Calculated properties

DFT (PBEsol) gives the As_Te defect in LaCuOTe (P4/nmm) (1 in every 8 substituted) a substitution energy E_sub of 0.38 eV. DFT (r2SCAN) gives Ni substituting for Pd in SrCa2Pd2 (P4/mbm) (1 in 12) a substitution energy E_sub of 1.60 eV. DFT (PBEsol) predicts that the I_Se defect (next to 4 Cd) in Cd3Hg3S4Se2 (P3m1) (1 in every 6 substituted) has a substitution energy E_sub of 0.47 eV. hybrid DFT (HSE06) predicts that Ge substituting for Al in ZrNbAlC (P-3m1) (1 in 8) has a substitution energy E_sub of -0.39 eV. DFT (PBEsol) predicts that Pb substituting for As (next to 2 Si) in Ba3Si2As4 (C2/c) (1 in 16) has a substitution energy E_sub of 1.96 eV. MS1 gives the In_Sn defect (next to 3 S) in ordered SnS0.5Se0.5 (R3m) (1 in every 14 substituted) (remark: doubtful: it includes the strain energy of another functional's geometry) a substitution energy E_sub of -0.06 eV. N12 predicts that the Re_Ta defect (site 2 of 2) in SrTa2V2O11 (Cm) (1 in every 4 substituted) (remark: doubtful: it includes the strain energy of another functional's geometry) has a substitution energy E_sub of 5.68 eV. SevenNet-l3i5 (machine-learned potential) gives the Ba_Ca defect in CaCu3S3 (R-3) (1 in every 8 substituted) a substitution energy E_sub of 0.52 eV. hybrid DFT (HSE06) gives Cd substituting for Mg (site 2 of 2) in Mg5Zn3O8 (I4/mmm) (1 in 10) a substitution energy E_sub of 4.30 eV. DFT (r2SCAN) gives Br substituting for Te (site 3 of 4) in MgCd5Se2Te4 (P3m1) (1 in 12) a substitution energy E_sub of 0.59 eV. PET-OMat-S (machine-learned potential) predicts that the Ni_Pd defect (site 4 of 4) in YPd9In2 (P4/mmm) (1 in every 18 substituted) has a substitution energy E_sub of 0.79 eV. DFT (PBEsol) gives the Co_Ga defect in wurtzite GaN (P63mc) (1 in every 18 substituted) a substitution energy E_sub of 3.22 eV.